Calculations on Mg2NbPd3 (P4/mmm) with PET-MAD-S 1.6 (machine-learned potential) yield a volume of 15.9 Å³ per atom. Calculations on orthorhombic TaVSe$_{5}$ (Pmn2$_{1}$, No. 31) with rev-vdW-DF2 yield a volume of 30.4 Å³ per atom. Calculations on hexagonal MgPd$_{3}$Au$_{3}$ (P6$_{3}$/m, No. 176) with r2SCAN+D3(BJ)-ATM yield a volume of 16.1 Å³ per atom. With r²SCAN, we obtain for monoclinic Zr$_{2}$ScIr$_{6}$Co$_{3}$ (C2/m, No. 12) a volume of 15.0 Å³ per atom. With GGA-PBEsol, we obtain for monoclinic ordered Sc$_{0.2}$In$_{0.4}$Al$_{0.2}$Ga$_{0.2}$N (Cm, No. 8) a volume of 13.2 Å³ per atom. Calculations on Fe2Ir (C2/m) with r²SCAN yield a volume of 12.9 Å³ per atom. Calculations on monoclinic Sc$_{5}$GeS$_{5}$ (C2/m, No. 12) with HSE06 yield a volume of 19.7 Å³ per atom. Calculations on CaRuNiGa2 (I-4m2) with r²SCAN yield a volume of 17.5 Å³ per atom. Calculations on monoclinic Sr$_{4}$Cd$_{2}$Bi$_{3}$Sb (Cm, No. 8) with r²SCAN yield a volume of 35.3 Å³ per atom. With rVV10, we obtain for monoclinic InS$_{2}$ (C2/m, No. 12) a volume of 23.5 Å³ per atom. Calculations on orthorhombic TaVGa (Imma, No. 74) with HSE06 yield a volume of 15.1 Å³ per atom. With GGA-PBEsol, we obtain for Al3Ga3S6Te2Se (Cm) a volume of 23.7 Å³ per atom. With r2SCAN+SOC, we obtain for LaSn (P21/m) a volume of 32.3 Å³ per atom. With GGA-PBEsol, we obtain for monoclinic KLaHf$_{2}$O$_{6}$ (C2/m, No. 12) a volume of 18.5 Å³ per atom. With rVV10, we obtain for ZrSnS4 (Pmc21) a volume of 23.7 Å³ per atom. With HSE06, we obtain for tetragonal Ba$_{2}$Ca$_{2}$SbBiS (I4mm, No. 107) a volume of 35.9 Å³ per atom.